Relaxed structures from a DFT study of these cases:
- a Si vacancy with added H near the interface of amorphous SiO2 on amorphous InGaZnO4
- a Si vacancy near the interface of amorphous SiO2 on amorphous InGaZnO4

They can include metastable forms and reference structures, such as a clean host or a free molecule. Learned potentials proposed many of the starting structures, and made any amorphous part.

A periodic cell (Ga20In20O150Si34Zn20, charge +2, net moment 2 μB), relaxed in r2SCAN:
244
Lattice="11 0 0 0 11 0 0 0 26.3236" pbc="T T T"
Si 9.346 10.09 0.04
O 7.651 9.983 0.108
O 9.8 0.558 0.377
O 6.757 1.907 0.408
O 4.66 3.749 0.547
Zn 0.471 5.805 0.542
O 1.556 7.51 0.489
Zn 8.874 2.146 0.585
Ga 6.312 0.166 0.707
O 2.172 2.544 0.704
O 2.166 10.471 0.805
In 5.41 5.802 0.884
O 9.567 6.05 0.947
O 6.653 7.47 1.106
O 10.017 9.041 1.108
In 8.64 7.584 1.865
Ga 0.908 8.736 1.884
Zn 3.006 3.907 1.968
O 9.046 3.292 2.115
In 1.918 1.043 2.175
O 1.078 4.778 2.164
O 6.049 10.791 2.462
O 4.299 5.437 2.643
Zn 4.619 9.405 2.701
Ga 10.687 3.663 2.809
O 2.697 8.481 2.817
O 5.976 2.878 3.135
O 10.931 7.521 3.067
O 0.715 10.264 3.133
O 0.442 2.057 3.264
O 3.519 10.954 3.343
O 3.137 2.544 3.418
Zn 7.842 2.57 3.402
O 8.134 8.565 3.622
Zn 3.66 7.012 3.717
Ga 5.553 4.549 3.762
Zn 7.444 10.336 3.801
O 7.01 5.676 3.876
Zn 0.798 5.957 3.855
In 5.039 1.245 4.017
O 8.529 0.917 4.146
Ga 2.244 9.868 4.126
O 5.114 8.255 4.26
O 10.332 4.61 4.423
In 10.609 0.658 4.583
Zn 6.831 7.452 4.826
In 9.93 8.244 4.761
O 2.392 6.199 4.933
Ga 2.515 2.217 5.139
O 6.232 10.93 5.264
O 1.676 0.575 5.4
O 4.763 4.61 5.417
In 8.379 4.973 5.353
O 7.28 3.196 5.54
O 2.604 9.078 5.703
O 10.072 10.006 5.747
O 8.592 6.984 5.843
O 4.187 1.846 5.921
Zn 5.066 9.391 5.937
O 1.801 3.611 6.132
O 0.189 7.162 6.101
O 10.108 1.925 6.223
Zn 10.85 3.723 6.193
Ga 3.124 4.971 6.24
In 7.922 1.253 6.285
Ga 1.933 7.555 6.472
Ga 5.622 3.547 6.733
O 6.19 8.004 6.922
O 9.48 4.808 7.256
In 2.032 10.555 7.263
O 3.142 6.461 7.39
Ga 9.952 6.704 7.438
O 4.236 10.185 7.542
O 6.15 1.888 7.559
Ga 4.541 1.008 7.702
O 6.567 4.929 7.664
Zn 9.872 9.982 7.669
O 3.935 3.973 7.776
O 7.877 10.688 7.847
Zn 5.32 6.528 8.009
Ga 7.426 8.831 8.004
Zn 10.485 1.779 8.221
O 1.631 8.671 8.188
O 9.174 8.217 8.251
O 0.295 0.033 8.402
O 2.785 1.311 8.371
O 8.592 2.215 8.352
Ga 2.502 3.127 8.545
Ga 7.953 3.989 8.556
O 0.345 6.237 8.71
O 0.665 3.309 8.81
Ga 7.073 1.196 9.224
In 2.252 7.011 9.366
O 4.413 7.559 9.464
O 5.142 0.655 9.645
Ga 10.754 4.751 9.565
In 4.746 9.581 9.678
O 8.912 4.971 9.841
O 6.8 8.895 9.75
O 6.824 3.079 9.879
Zn 0.855 9.636 9.882
O 3.292 3.149 10.336
Zn 5.156 3.858 10.445
O 6.1 5.692 10.712
O 2.825 10.128 10.687
O 3.173 5.811 10.795
O 10.262 10.241 10.82
O 7.667 0.502 10.893
In 3.114 1.143 10.863
In 8.339 9.464 11.013
O 1.271 8.048 11.078
Ga 7.884 5.766 11.183
O 9.728 2.427 11.337
O 0.393 4.975 11.305
Ga 4.701 6.747 11.268
Zn 2.239 4.31 11.504
Ga 10.534 0.824 11.747
O 8.764 7.324 11.675
In 7.713 2.473 11.761
O 1.241 1.528 11.886
O 4.688 8.573 11.968
O 5.655 2.79 12.204
In 0.194 6.867 12.386
Zn 10.273 3.877 12.501
O 7.888 4.522 12.581
In 2.583 8.938 12.586
O 3.59 1.371 13.003
O 4.623 5.813 13.139
O 7.349 9.29 13.224
Ga 5.521 9.567 13.311
O 9.836 10.968 13.35
Si 5.085 1.845 13.425
O 2.438 4.246 13.44
O 2.187 6.925 13.427
O 5.895 0.402 13.472
Zn 8.466 7.771 13.595
O 10.272 5.499 13.682
O 10.338 8.334 13.694
O 1.313 10.118 13.727
Zn 7.87 0.116 13.879
In 1.811 2.158 13.868
In 6.207 4.514 13.918
Si 3.14 5.672 13.871
O 8.165 2.017 13.977
O 10.765 2.731 14.038
Si 10.782 9.842 14.105
O 4.06 9.308 14.434
O 5.266 2.825 14.682
Si 9.412 2.513 14.897
O 8.265 6.478 15.027
Si 9.573 5.403 15.119
O 6.894 5.998 15.263
O 8.948 3.972 15.477
O 3.452 5.689 15.473
O 10.336 10.004 15.679
O 2.146 2.175 15.846
Si 3.971 9.773 15.994
O 9.746 1.551 16.148
O 10.634 5.873 16.223
O 5.373 10.522 16.27
O 2.712 10.675 16.385
O 7.88 10.809 16.38
Si 9.501 0.022 16.604
Si 2.433 1.157 17.023
Si 3.401 5.075 16.956
O 3.907 8.486 16.979
O 4.455 3.881 17.089
Si 6.5 0.208 17.183
O 6.265 1.801 17.306
O 1.853 4.729 17.335
Si 0.448 5.507 17.553
O 3.74 1.531 17.932
Si 4.962 2.588 17.907
O 1.212 1.05 18.077
O 3.923 6.165 18.075
O 9.893 10.822 18.148
O 0.838 6.981 18.152
Si 4.167 7.708 18.332
O 10.475 4.687 18.543
O 6.509 10.571 18.675
Si 10.911 0.792 18.971
O 8.524 8.073 18.971
O 5.5 8.17 19.129
O 10.077 2.144 19.262
O 5.396 3.089 19.391
O 8.581 7.002 19.522
O 2.889 8.137 19.483
Si 1.334 7.358 19.609
Si 10.277 3.653 19.776
Si 5.892 9.641 19.823
O 0.381 8.436 20.293
O 4.401 10.085 20.349
O 0.343 0.073 20.351
O 3.109 3.846 20.382
O 1.639 6.08 20.492
Si 4.7 3.814 20.646
O 0.611 3.658 20.665
O 9.046 4.118 20.724
O 5.12 5.383 20.815
Si 3.467 8.934 20.954
Si 1.847 4.567 21.06
O 6.768 9.668 21.16
Si 0.642 9.762 21.215
O 2.209 9.606 21.638
O 4.127 7.716 21.754
O 5.003 3.018 22.008
Si 5.042 6.39 22.078
Si 8.823 3.932 22.321
O 6.54 6.881 22.332
O 7.559 2.978 22.578
O 1.993 4.751 22.64
O 10.823 9.757 22.567
O 6.077 0.773 22.737
Si 6.775 10.31 22.696
O 8.931 7.996 22.798
Si 6.116 2.366 22.983
O 10.188 3.397 22.986
O 8.354 10.569 22.99
O 8.553 5.371 23.078
Si 7.874 6.858 23.217
O 4.41 5.594 23.35
Si 9.453 9.446 23.34
O 6.113 9.302 23.742
Si 2.941 5.091 23.895
O 5.746 2.762 24.509
Si 10.6 3.428 24.566
O 2.362 6.393 24.674
O 0.776 2.345 24.786
O 2.984 3.729 24.77
O 7.576 6.946 24.808
O 9.745 9.456 24.915
O 2.843 9.118 25.047
O 3.031 0.952 25.103
O 10.941 4.923 25.14
O 9.164 3.162 25.307
Si 2.275 2.389 25.416
In 8.717 5.254 25.614
In 6.183 8.474 25.611
Si 2.756 7.607 25.685
Si 3.19 10.503 25.872
Si 5.952 3.191 26.064
O 6.861 4.554 26.204
O 4.308 7.295 26.152
O 4.805 10.31 26.301

A periodic cell (Ga20In20O150Si34Zn20, charge +1, net moment 1 μB), relaxed in r2SCAN:
244
Lattice="11 0 0 0 11 0 0 0 26.3236" pbc="T T T"
O 4.756 10.329 0.019
Si 9.3 10.101 0.077
O 7.606 9.991 0.156
O 9.75 0.573 0.403
O 6.72 1.923 0.418
Zn 0.447 5.818 0.544
O 1.542 7.518 0.503
Zn 8.843 2.173 0.599
O 4.627 3.77 0.559
Ga 6.276 0.185 0.722
O 2.151 2.548 0.705
O 2.118 10.464 0.815
In 5.386 5.822 0.888
O 9.542 6.066 0.952
O 6.623 7.493 1.122
O 9.992 9.064 1.148
In 8.614 7.594 1.874
Ga 0.92 8.754 1.891
Zn 3.012 3.908 1.964
O 9.058 3.305 2.136
In 1.934 1.048 2.184
O 1.089 4.789 2.16
O 6.061 10.807 2.486
O 4.317 5.448 2.668
Zn 4.641 9.402 2.709
Ga 10.706 3.669 2.815
O 2.728 8.486 2.829
O 6.002 2.889 3.148
O 10.971 7.525 3.08
O 0.735 10.262 3.16
O 0.458 2.061 3.269
O 3.537 10.959 3.343
O 3.159 2.545 3.415
Zn 7.869 2.584 3.439
O 8.156 8.567 3.645
Zn 3.689 7.024 3.744
Ga 5.583 4.562 3.772
Zn 7.477 10.344 3.804
O 7.041 5.687 3.896
Zn 0.845 5.962 3.858
In 5.07 1.243 4.018
Ga 2.273 9.87 4.143
O 8.564 0.919 4.154
O 5.146 8.264 4.28
O 10.368 4.622 4.429
In 10.644 0.655 4.593
In 9.969 8.245 4.77
Zn 6.867 7.457 4.856
O 2.427 6.203 4.959
Ga 2.555 2.213 5.146
O 6.272 10.935 5.274
O 1.716 0.57 5.409
O 4.808 4.615 5.436
In 8.42 4.983 5.367
O 7.335 3.196 5.542
O 2.633 9.078 5.724
O 10.084 10.009 5.757
O 4.23 1.842 5.92
O 8.642 6.988 5.859
Zn 5.123 9.397 5.952
O 1.84 3.619 6.109
O 0.237 7.19 6.133
O 10.164 1.927 6.225
Zn 10.898 3.724 6.191
In 7.974 1.247 6.294
Ga 3.165 4.963 6.26
Ga 1.984 7.554 6.512
Ga 5.673 3.548 6.747
O 6.249 8.002 6.935
O 9.537 4.81 7.261
In 2.089 10.553 7.282
O 3.197 6.452 7.416
Ga 10.014 6.698 7.463
O 6.201 1.888 7.561
O 4.297 10.179 7.555
Ga 4.597 1.004 7.71
O 6.635 4.926 7.665
Zn 9.923 9.975 7.684
O 3.977 3.959 7.783
O 7.926 10.681 7.85
Zn 5.388 6.521 8.022
Ga 7.484 8.826 8.027
Zn 10.552 1.771 8.226
O 1.719 8.668 8.239
O 8.657 2.202 8.339
O 9.233 8.209 8.272
O 0.35 0.021 8.407
O 2.846 1.298 8.367
Ga 2.576 3.101 8.597
Ga 8.031 3.981 8.56
O 0.429 6.226 8.724
O 0.736 3.297 8.818
Ga 7.138 1.193 9.231
In 2.338 6.992 9.414
O 4.487 7.56 9.473
Ga 10.85 4.741 9.592
O 5.205 0.656 9.652
In 4.815 9.584 9.698
O 9.008 4.953 9.848
O 6.867 8.893 9.771
O 6.918 3.078 9.873
Zn 0.94 9.621 9.917
O 3.373 3.136 10.365
Zn 5.26 3.852 10.502
O 6.19 5.695 10.705
O 2.916 10.137 10.748
O 10.351 10.226 10.84
O 7.745 0.477 10.877
O 3.308 5.813 10.859
In 3.256 1.147 10.977
O 1.359 8.021 11.123
In 8.419 9.445 11.053
Ga 7.974 5.748 11.185
O 0.518 4.956 11.32
Ga 4.829 6.776 11.278
O 9.831 2.386 11.354
Zn 2.363 4.31 11.557
O 8.813 7.316 11.68
Ga 10.645 0.791 11.801
In 7.8 2.43 11.775
O 1.359 1.485 11.962
O 4.794 8.579 11.976
O 5.715 2.665 12.101
Zn 10.404 3.827 12.507
O 7.943 4.47 12.548
In 0.306 6.833 12.46
In 2.673 8.917 12.633
O 3.707 1.41 13.131
O 4.836 5.845 13.279
O 7.419 9.274 13.258
Ga 5.6 9.605 13.328
Si 5.231 1.903 13.449
O 2.338 6.885 13.442
O 9.905 10.908 13.363
O 6.001 0.429 13.521
O 2.619 4.225 13.476
Zn 8.468 7.689 13.634
O 10.385 5.424 13.691
O 10.355 8.263 13.728
O 1.35 10.018 13.79
Si 3.307 5.654 13.933
Zn 7.949 0.077 13.967
O 8.291 1.968 13.951
In 1.919 2.157 13.951
O 10.879 2.677 14.049
In 6.509 4.696 14.101
Si 10.81 9.768 14.145
O 4.108 9.332 14.406
O 5.521 2.957 14.635
O 8.077 6.191 14.768
Si 9.519 2.462 14.896
Si 9.504 5.407 15.048
O 9.027 3.91 15.444
O 3.517 5.669 15.537
O 10.296 9.935 15.701
O 2.159 2.045 15.933
Si 4.034 9.744 15.995
O 9.825 1.494 16.15
O 10.431 5.962 16.241
O 5.37 10.628 16.195
O 7.869 10.861 16.379
O 2.717 10.529 16.451
Si 9.499 10.986 16.628
O 6.732 4.712 16.685
O 6.207 6.936 16.791
O 4.177 8.445 16.928
Si 3.329 5.095 17.032
Si 2.419 1.006 17.103
Si 6.473 0.233 17.192
O 4.2 3.749 17.157
O 1.74 4.937 17.331
O 6.201 1.819 17.358
O 6.885 5.712 17.41
Si 0.273 5.61 17.572
Si 4.978 7.408 17.842
O 3.716 1.378 18.028
Si 4.854 2.524 17.976
O 1.176 0.919 18.127
O 4.021 6.136 18.094
O 9.842 10.764 18.176
O 0.493 7.056 18.261
O 10.384 4.623 18.499
O 6.459 10.52 18.641
Si 10.858 0.726 19.018
O 10.028 2.097 19.238
O 5.675 8.063 19.157
O 5.309 3.075 19.429
O 2.555 8.171 19.542
Si 10.238 3.608 19.749
Si 1.124 7.417 19.687
Si 5.835 9.579 19.802
O 4.317 9.972 20.219
O 0.244 0.059 20.426
O 3.059 3.97 20.399
O 1.365 6.055 20.504
O 0.145 8.418 20.493
O 0.577 3.577 20.638
Si 4.641 3.846 20.674
O 9.011 4.09 20.707
O 5.187 5.368 20.826
Si 3.299 8.867 20.812
Si 1.731 4.594 21.058
O 6.679 9.715 21.164
Si 0.583 9.757 21.311
O 4.043 7.698 21.67
O 2.165 9.634 21.668
O 4.907 3.025 22.035
Si 4.98 6.427 22.035
Si 8.766 3.949 22.301
O 6.463 6.942 22.368
O 7.486 3.016 22.568
O 1.886 4.745 22.652
O 10.801 9.838 22.697
Si 6.711 10.334 22.695
O 6.021 0.802 22.764
O 8.883 8.027 22.817
Si 6.05 2.394 22.988
O 10.124 3.415 22.991
O 8.499 5.399 23.039
O 8.291 10.588 23.002
Si 7.82 6.885 23.207
O 4.329 5.605 23.296
Si 9.399 9.477 23.372
O 6.062 9.343 23.772
Si 2.88 5.095 23.867
O 5.708 2.797 24.522
Si 10.551 3.445 24.563
O 2.323 6.387 24.689
O 0.728 2.365 24.798
O 2.943 3.735 24.761
O 7.538 6.947 24.811
O 9.648 9.446 24.958
O 2.981 0.953 25.113
O 10.892 4.941 25.142
O 2.815 9.121 25.059
O 9.12 3.182 25.318
Si 2.234 2.4 25.412
In 8.685 5.281 25.61
In 6.161 8.487 25.611
Si 2.733 7.606 25.683
Si 3.149 10.506 25.882
Si 5.921 3.211 26.074
O 4.287 7.299 26.147
O 6.838 4.568 26.235

A periodic cell (Ga20In20O150Si34Zn20), relaxed in r2SCAN:
244
Lattice="11 0 0 0 11 0 0 0 26.3236" pbc="T T T"
O 7.616 9.969 0.147
Si 9.307 10.08 0.052
O 9.761 0.549 0.383
O 6.753 1.907 0.419
O 4.661 3.732 0.543
O 1.562 7.51 0.492
Zn 8.858 2.147 0.634
Zn 0.453 5.813 0.565
Ga 6.296 0.169 0.713
O 2.182 2.543 0.707
In 5.409 5.791 0.85
O 2.165 10.473 0.796
O 9.54 6.041 0.957
O 6.65 7.458 1.091
O 10.009 9.033 1.104
In 8.627 7.588 1.876
Ga 0.934 8.736 1.896
Zn 3.014 3.91 1.967
In 1.933 1.039 2.182
O 9.046 3.268 2.174
O 1.086 4.778 2.173
O 6.063 10.801 2.472
O 4.324 5.438 2.63
Zn 4.64 9.405 2.721
Ga 10.701 3.661 2.829
O 2.723 8.484 2.829
O 6.02 2.888 3.146
O 10.968 7.505 3.063
O 0.753 10.272 3.12
O 0.453 2.05 3.27
O 3.536 10.957 3.328
O 3.167 2.548 3.408
Zn 7.876 2.546 3.5
O 8.182 8.591 3.64
Zn 3.701 7.016 3.722
Ga 5.582 4.562 3.759
Zn 7.435 10.338 3.843
O 7.04 5.688 3.877
Zn 0.833 5.95 3.901
In 5.053 1.256 4.001
Ga 2.265 9.879 4.146
O 8.574 0.874 4.228
O 5.155 8.254 4.258
O 10.354 4.606 4.434
In 10.664 0.661 4.631
In 9.985 8.227 4.771
O 2.442 6.228 4.946
Zn 6.865 7.464 4.855
Ga 2.574 2.258 5.15
O 6.195 10.938 5.259
O 1.763 0.605 5.388
O 4.792 4.641 5.414
In 8.405 4.991 5.358
O 7.319 3.188 5.557
O 2.688 9.095 5.719
O 8.626 7.005 5.832
O 10.492 9.917 5.756
O 4.267 1.921 5.915
Zn 5.073 9.399 5.961
O 1.82 3.666 6.061
O 0.253 7.108 6.106
Zn 10.886 3.701 6.223
O 10.16 1.902 6.288
Ga 3.153 5 6.258
In 7.962 1.274 6.362
Ga 1.976 7.59 6.518
Ga 5.626 3.561 6.74
O 6.226 8.01 6.913
O 9.521 4.808 7.218
In 2.041 10.576 7.267
O 3.225 6.501 7.408
Ga 10.048 6.667 7.479
O 6.167 1.896 7.619
O 6.593 4.963 7.624
Zn 9.986 9.922 7.637
O 4.283 10.218 7.589
O 8.089 10.559 7.58
Ga 4.541 1.044 7.703
O 3.931 3.989 7.771
Zn 5.326 6.577 8
Ga 7.518 8.817 7.963
O 1.689 8.682 8.205
O 2.793 1.352 8.283
Zn 10.472 1.766 8.331
O 9.255 8.162 8.26
O 0.335 0.034 8.446
O 8.573 2.246 8.388
Ga 8 4.072 8.548
Ga 2.543 3.131 8.623
O 0.493 6.193 8.694
O 0.693 3.312 8.827
Ga 6.959 1.447 9.38
In 2.342 7.043 9.43
O 4.48 7.627 9.503
Ga 10.826 4.766 9.614
O 5.104 0.766 9.719
O 8.994 5.139 9.724
O 6.877 9.048 9.692
In 4.8 9.661 9.72
O 6.859 3.275 9.909
Zn 0.921 9.716 9.949
O 3.329 3.208 10.381
Zn 5.21 4.036 10.641
O 6.21 5.825 10.834
O 2.875 10.244 10.768
O 7.652 0.621 10.908
O 3.334 5.873 10.9
O 10.318 10.318 10.876
In 8.372 9.59 11.04
In 3.284 1.244 11.102
O 1.331 8.089 11.097
Ga 8.025 5.833 11.194
O 9.841 2.453 11.299
O 0.45 5.062 11.336
Ga 4.827 6.891 11.359
Zn 2.281 4.394 11.537
O 8.83 7.446 11.669
Ga 10.636 0.895 11.821
In 7.813 2.594 11.855
O 1.359 1.559 12.016
O 4.792 8.739 11.957
O 5.719 2.788 12.13
O 8.294 4.547 12.445
In 0.178 6.967 12.441
Zn 10.25 3.993 12.531
In 2.633 8.998 12.627
O 3.706 1.661 13.219
O 7.362 9.426 13.224
Ga 5.551 9.814 13.33
O 9.88 0.042 13.386
O 4.715 6.064 13.364
Si 5.239 2.158 13.541
O 2.519 4.35 13.451
O 2.208 7.018 13.473
O 5.955 0.633 13.647
Zn 8.396 7.814 13.613
O 10.276 8.402 13.736
O 10.427 5.589 13.805
O 1.315 10.108 13.766
Si 3.169 5.781 13.927
Zn 7.919 0.19 14.002
O 8.252 2.068 13.975
In 1.845 2.305 13.978
O 10.806 2.823 14.066
Si 10.78 9.888 14.142
O 4.054 9.449 14.36
O 5.511 3.26 14.69
O 8.023 6.314 14.742
Si 9.454 2.595 14.926
In 6.075 5.258 14.924
Si 9.431 5.519 15.069
O 8.94 4.027 15.483
O 3.42 5.643 15.53
O 10.326 10.066 15.712
O 2.095 2.05 15.947
Si 3.996 9.722 15.985
O 9.768 1.615 16.181
O 5.354 10.573 16.211
O 10.294 6.032 16.337
O 7.856 10.923 16.318
O 2.696 10.524 16.471
Si 9.478 0.087 16.618
O 6.005 6.508 16.554
O 4.124 8.366 16.805
Si 2.376 1 17.1
Si 3.238 5.102 17.052
Si 6.458 0.241 17.157
O 4.174 3.784 17.161
O 6.143 1.825 17.294
O 1.645 4.912 17.308
Si 0.193 5.608 17.596
Si 5.024 7.251 17.58
O 3.669 1.398 18.019
Si 4.815 2.529 17.952
O 1.14 0.902 18.135
O 7.476 4.443 18.092
O 3.892 6.17 18.084
O 9.78 10.803 18.168
O 0.445 7.033 18.308
O 10.361 4.597 18.547
O 6.519 10.547 18.61
O 7.411 5.447 18.759
O 5.779 8.019 18.851
Si 10.83 0.703 19.033
O 10.01 2.07 19.299
O 5.293 3.023 19.419
O 2.527 8.14 19.514
Si 5.882 9.465 19.64
Si 1.122 7.373 19.709
Si 10.229 3.582 19.789
O 4.365 9.867 20.066
O 0.229 -0.001 20.42
O 3.059 3.904 20.425
O 1.395 6.011 20.514
O 0.165 8.362 20.556
O 0.574 3.545 20.67
Si 4.645 3.791 20.672
Si 3.334 8.829 20.734
O 9.013 4.06 20.76
O 5.191 5.311 20.811
Si 1.739 4.552 21.074
O 6.675 9.574 21.057
Si 0.631 9.722 21.315
O 4.092 7.669 21.601
O 2.232 9.635 21.612
O 4.937 2.974 22.03
Si 5.005 6.392 22
Si 8.777 3.899 22.348
O 6.501 6.874 22.335
O 7.51 2.951 22.612
Si 6.742 10.241 22.57
O 6.059 0.72 22.655
O 1.894 4.714 22.666
O 10.872 9.797 22.72
O 8.938 7.96 22.798
O 8.332 10.509 22.843
Si 6.068 2.3 22.966
O 10.142 3.375 23.028
O 8.507 5.347 23.094
Si 7.843 6.851 23.2
O 4.341 5.597 23.274
Si 9.431 9.433 23.32
O 6.131 9.282 23.702
Si 2.898 5.091 23.862
O 5.705 2.658 24.512
Si 10.585 3.43 24.594
O 2.341 6.391 24.67
O 0.768 2.355 24.808
O 2.978 3.74 24.769
O 7.557 6.947 24.799
O 9.616 9.449 24.915
O 2.837 9.117 25.044
O 3.021 0.957 25.097
O 10.924 4.933 25.152
Si 2.275 2.399 25.416
O 9.165 3.167 25.365
In 8.703 5.269 25.6
In 6.183 8.479 25.58
Si 2.751 7.603 25.672
Si 3.183 10.505 25.86
Si 5.938 3.165 26.038
O 6.832 4.542 26.127
O 4.307 7.288 26.128
O 4.798 10.316 26.288

A periodic cell (Ga20In20O150Si34Zn20, charge -1, net moment 1 μB), relaxed in r2SCAN:
244
Lattice="11 0 0 0 11 0 0 0 26.3236" pbc="T T T"
O 7.657 9.935 0.143
Si 9.348 10.04 0.058
O 9.799 0.517 0.354
O 6.783 1.863 0.404
O 4.692 3.706 0.54
O 1.58 7.477 0.502
Zn 8.891 2.107 0.636
Zn 0.485 5.774 0.592
Ga 6.328 0.131 0.725
O 2.211 2.536 0.717
O 2.199 10.476 0.801
In 5.434 5.749 0.896
O 9.577 6.008 0.973
O 6.698 7.404 1.106
O 10.031 9.005 1.129
In 8.672 7.543 1.917
Ga 0.931 8.686 1.93
Zn 2.983 3.897 2.017
In 1.932 1.022 2.192
O 9.019 3.236 2.17
O 1.062 4.74 2.204
O 6.075 10.758 2.475
O 4.304 5.396 2.639
O 2.713 8.458 2.829
Zn 4.646 9.377 2.752
Ga 10.667 3.625 2.852
O 5.988 2.844 3.131
O 10.927 7.47 3.079
O 0.747 10.237 3.123
O 0.406 1.997 3.239
O 3.543 10.931 3.33
O 3.13 2.513 3.427
Zn 7.852 2.516 3.51
Zn 3.679 6.985 3.731
O 8.162 8.554 3.652
Ga 5.555 4.509 3.78
O 7.004 5.643 3.893
Zn 7.426 10.301 3.866
In 5.048 1.222 4.033
Zn 0.762 5.909 3.963
Ga 2.261 9.869 4.149
O 8.556 0.841 4.234
O 5.141 8.209 4.27
O 10.299 4.553 4.456
In 10.645 0.634 4.644
In 9.95 8.21 4.798
O 2.414 6.184 4.92
Zn 6.841 7.425 4.887
Ga 2.563 2.222 5.185
O 6.177 10.883 5.272
O 1.744 0.565 5.383
O 4.748 4.59 5.42
In 8.344 4.935 5.404
O 7.282 3.127 5.527
O 2.689 9.056 5.698
O 8.595 6.954 5.826
O 10.442 9.9 5.781
O 4.257 1.889 5.927
O 1.774 3.641 6.04
Zn 5.046 9.355 6.001
O 0.216 7.034 6.065
O 10.132 1.874 6.295
Zn 10.848 3.681 6.278
Ga 3.108 4.965 6.263
In 7.939 1.245 6.387
Ga 1.936 7.56 6.478
Ga 5.558 3.502 6.761
O 6.213 7.986 6.953
O 9.46 4.776 7.258
In 2.03 10.536 7.277
O 3.163 6.465 7.378
Ga 9.99 6.643 7.46
O 6.146 1.862 7.622
O 6.554 4.911 7.607
O 4.237 10.174 7.609
O 8.053 10.562 7.649
Zn 9.967 9.892 7.689
Ga 4.529 0.99 7.781
O 3.879 3.951 7.782
Zn 5.28 6.543 8.031
Ga 7.472 8.817 8.041
O 1.575 8.641 8.111
O 2.757 1.337 8.237
O 9.208 8.142 8.227
Zn 10.446 1.736 8.334
O 8.553 2.232 8.406
O 0.327 0.017 8.458
Ga 7.927 4.044 8.608
Ga 2.494 3.096 8.663
O 0.372 6.164 8.688
O 0.635 3.304 8.827
Ga 6.966 1.38 9.398
In 2.207 7.054 9.37
O 4.366 7.613 9.446
Ga 10.72 4.743 9.638
O 5.108 0.708 9.703
O 8.881 5.083 9.833
O 6.857 9.031 9.776
In 4.777 9.609 9.807
O 6.798 3.206 9.923
Zn 0.895 9.807 10.044
O 3.273 3.132 10.4
Zn 5.13 3.93 10.594
O 3.145 5.742 10.677
O 6.081 5.774 10.697
O 2.864 10.249 10.804
O 10.253 10.428 10.862
O 7.666 0.644 10.95
O 1.305 8.132 11.066
In 3.243 1.222 11.222
Ga 7.873 5.944 11.234
In 8.343 9.594 11.198
O 0.369 5.078 11.327
Ga 4.609 6.721 11.254
O 9.714 2.614 11.38
Zn 2.181 4.335 11.558
O 8.886 7.447 11.589
Ga 10.528 1.012 11.81
In 7.693 2.603 11.913
O 4.651 8.504 11.927
O 1.254 1.683 11.976
O 5.589 2.675 12.117
In 0.017 7.041 12.324
Zn 10.249 4.039 12.609
O 7.827 4.652 12.578
In 2.624 8.956 12.68
O 4.378 5.869 13.103
O 7.404 9.55 13.197
O 3.572 1.69 13.266
O 9.874 0.203 13.391
Ga 5.755 8.679 13.435
O 2.234 4.335 13.499
O 2.047 7.015 13.502
Si 5.128 2.141 13.611
O 6.673 7.112 13.605
O 10.296 8.576 13.599
O 10.192 5.67 13.675
O 1.361 10.243 13.691
Si 2.965 5.731 13.937
Zn 7.642 0.296 14.019
O 5.811 0.759 14.007
O 8.184 2.166 14.032
In 1.723 2.275 14.024
In 6.263 5.122 13.983
Zn 8.469 7.857 13.969
Si 10.807 10.035 14.06
O 10.735 2.894 14.151
O 4.209 9.159 14.423
O 5.34 3.412 14.581
Si 9.362 2.716 14.995
Si 9.705 5.627 15.235
O 8.898 4.202 15.485
O 3.333 5.665 15.543
O 8.809 6.876 15.576
O 10.46 10.208 15.661
O 2.049 2.107 16.008
Si 4.078 9.669 15.968
O 0.076 5.488 16.107
O 9.672 1.717 16.249
O 6.207 5.772 16.241
O 2.824 10.607 16.294
O 7.932 10.841 16.345
O 5.48 10.331 16.379
O 6.128 7.073 16.488
Si 9.536 0.138 16.584
Si 3.468 5.024 17.024
O 3.976 8.395 16.974
Si 2.455 1.004 17.065
O 4.384 3.716 17.068
Si 6.563 0.164 17.192
O 6.247 1.747 17.264
Si 0.538 5.401 17.618
O 2.014 4.736 17.677
Si 4.981 7.434 17.756
Si 4.94 2.479 17.911
O 3.762 1.379 17.979
O 4.22 6.068 18.053
O 9.866 10.8 18.125
O 1.279 0.777 18.158
O 0.628 6.914 18.218
O 10.506 4.549 18.537
O 6.626 10.601 18.719
Si 10.928 0.651 19.007
O 5.818 8.102 18.974
O 10.143 2.034 19.292
O 5.386 3.002 19.387
O 2.659 8.089 19.503
Si 1.233 7.319 19.639
Si 10.338 3.545 19.782
Si 5.949 9.565 19.751
O 4.414 9.906 20.164
O 3.153 3.868 20.449
O 0.243 8.316 20.442
O 0.266 10.947 20.415
O 1.498 5.992 20.506
Si 4.743 3.76 20.648
O 0.662 3.523 20.694
O 9.101 4.024 20.733
O 5.272 5.29 20.81
Si 3.398 8.802 20.76
Si 1.832 4.531 21.073
O 6.744 9.605 21.152
Si 0.662 9.65 21.273
O 4.156 7.641 21.618
O 2.254 9.562 21.611
O 5.042 2.941 22.004
Si 5.066 6.357 22.009
Si 8.856 3.872 22.323
O 6.551 6.862 22.344
O 7.602 2.906 22.591
O 1.96 4.713 22.667
O 10.905 9.701 22.68
Si 6.803 10.238 22.674
O 6.117 0.708 22.756
O 8.971 7.93 22.806
O 8.392 10.494 22.944
Si 6.151 2.302 22.982
O 10.212 3.36 23.025
O 8.557 5.315 23.061
Si 7.891 6.809 23.208
O 4.404 5.565 23.281
Si 9.488 9.383 23.349
O 6.172 9.251 23.761
Si 2.955 5.074 23.873
O 5.78 2.715 24.506
Si 10.632 3.406 24.598
O 2.4 6.374 24.678
O 0.816 2.332 24.812
O 3.022 3.719 24.77
O 7.603 6.891 24.805
O 9.705 9.382 24.938
O 3.074 0.944 25.107
O 2.87 9.094 25.068
O 10.965 4.908 25.163
Si 2.321 2.383 25.43
O 9.209 3.133 25.36
In 8.742 5.229 25.627
In 6.221 8.426 25.623
Si 2.784 7.581 25.699
Si 3.222 10.49 25.877
Si 5.982 3.149 26.059
O 6.889 4.512 26.196
O 4.336 7.262 26.17
O 4.835 10.287 26.291
